First-principles data

| Crystal | Space group | Method | Result |
|---|---|---|---|
| ordered Mg$_{0.5}$Zn$_{4.5}$Ag | R$\bar{3}$m, No. 166 | DFT (r2SCAN) | number of electrons in occupied 4d states per Ag atom 9.9; occupied Ag 4d band center relative to the Fermi level -5.12 eV; number of electrons in occupied 3d states per Zn atom 10; occupied Zn 3d band center relative to the Fermi level -8.09 eV |
| Na$_2$PaSe$_6$U$_2$ | C2/m, No. 12 | r2SCAN+rVV10 | electron DOS effective mass 0.71 m_e; 300 K effective density of conduction-band states N$_C$ 1.5e+19 cm^-3; CB1–CB2 separation within the CBM spin channel 0.21 eV; E$_{CBM}$(opposite spin) − E$_{CBM}$ 0.50 eV; hole eff. mass 6.5 m_e; DOS effective mass m*$_{DOS}$ (holes) 11 m_e |
| Bi$_4$Ce$_2$Ni | P$\bar{4}$m2, No. 115 | r2SCAN+rVV10 | abs(m$_{spin}$) on Ce (SOC) 0.88 μB |
| Sr2SnO2Se2 | C2/m | DFT (r2SCAN) | convex hull distance ΔE$_{hull}$ 62 meV atom⁻¹; atomisation energy per atom 4.61 eV/atom; theoretical density 5.33 g/cm^3; SOC-corrected formation energy -2.094 eV/atom |
| AsCsTl | C2/m, No. 12 | r2SCAN+rVV10 | electron DOS effective mass 0.40 m_e; 300 K effective density of conduction-band states N$_C$ 6.4e+18 cm^-3; energy difference between the first and second conduction bands 0.49 eV; hole eff. mass 0.47 m_e; DOS effective mass m*$_{DOS}$ (holes) 0.86 m_e; effective density of states in the valence band at 300 K 2e+19 cm^-3 |
| Sr2LaCu2GaO7 | Ima2 | r2SCAN shifted to the HSE06 gap | direct absorption edge (α = 1 μm⁻¹) 3.16 eV; computed optical absorption onset relative to E$_g$ 0.50 eV; direct absorption edge (α = 10 μm⁻¹) 3.41 eV; direct absorption coefficient at 589 nm 0.00 per μm; η$_{max}$ of an ideal 0.5 μm thick solar cell (direct transitions only) 2.5 % |
| CH$_3$Br | Cmc2$_1$, No. 36 | r2SCAN+rVV10 shifted to the HSE06 gap | long-wavelength limit of the optical refractive index n$_∞$ 1.67; electronic dielectric constant 2.77; index of refraction at 589 nm 1.69; static electronic birefringence 0.117; double refraction for 589 nm light 0.125; Abbe number 47 |
| SrEu2PdO5 | P4/mbm | DFT (r2SCAN) | E$_{form}$ -2.53 eV/atom |
| Fe$_3$MgMn$_3$P$_4$ | P$\bar{6}$m2, No. 187 | DFT (r2SCAN) | magnetic moment 1.00 μB/atom |
| Al$_2$Pd$_4$Zn$_3$ | C2/m, No. 12 | DFT (r2SCAN) | imaginary part of the dielectric constant due to interband transitions at 3 eV 8.2; imaginary part of the dielectric constant due to interband transitions at 5 eV 7.4 |
| Cu7Al3 | C2/m | DFT (r2SCAN) | partial DOS of Cu 3d states at E$_F$ per eV and Cu atom 0.081; partial DOS of Al 3p states at E$_F$ per eV and Al atom 0.38 |
| C$_{10}$H$_{22}$Cl$_2$CuN$_2$O$_8$S$_2$ | P$\bar{1}$, No. 2 | r2SCAN+rVV10 | principal component of the electric field gradient at the chlorine site 0.40 ×10²¹ V/m²; electric field gradient asymmetry η at the chlorine nucleus 0.88; absolute value of the nuclear quadrupole coupling constant of chlorine 0.783 MHz; highest ν$_{NQR}$(Cl) 0.439 MHz |